{"formula": "CrVO4-type InPO4", "sg": "Cmcm", "xc": "DFT-r2SCAN", "electronic permittivity": 3.04, "ionic permittivity": 5.50, "refractive index": 1.74, "birefringence": 0.021, "reflectance below the gap": 0.073, "electronic polarisability [Å³ per formula unit]": 7.05, "measured": "refractive index = 1.618 (orthorhombic, middle principal value)"}